DFT results

HfZrO4 [Pc], Sr on Hf's site next to interstitial H, polar orthorhombic phase, Hf and Zr in alternate (001) planes, charge -1, C1 symmetry, local vibrational mode: the 2nd highest of 2, a bend or wag of H across its bond to O | r2SCAN meta-GGA | mode kinetic energy fraction on the defect H 0.92 | fraction of the mode's kinetic energy on one O atom 0.97 Å from the defect H atom 0.04
diamond cubic Si, aluminum–oxygen complex (Al(Si)–O(i)), charge +1, C2v symmetry, local vibrational mode: the 3rd highest of 3 | r2SCAN meta-GGA | mode kinetic energy fraction on the defect O 0.61 | fraction of the mode's kinetic energy on a Si atom 1.81 Å from the defect's O atom (larger fraction of 2 such atoms) 0.08 | fraction of the mode's kinetic energy on a Si atom 1.81 Å from the defect's O atom (smaller fraction of 2 such atoms) 0.07 | angular deviation from ⟨110⟩ of the motion of the oxygen atom in the defect 0 degrees